Crystal	Space group	System	Method	Result	lab value
14H-SiC(10-10)	P3m1, trigonal	Si2C2 (out of Si5C5) termination above Si4C4 (out of Si5C5) and Si4C4, from the bulk band edges	r2SCAN	E_vac − E_VBM 5.92 eV	SiC (cubic, F-43m): ionisation energy 7 eV (photoemission threshold)
Y2Al3Si2(001)	C2/m, monoclinic	Si termination above Y	r2SCAN	scalar surface stress ½ Tr f (positive if tensile) 2.3 N/m	-